First-principles data

crystal, space group, functional, enthalpy of formation [eV/atom]
B₂Te₅, #87, DFT (PBEsol), 0.2
Ta₃Nb₄VC₆N₂, #8, MACE-MPA-0 (machine-learned potential), -0.4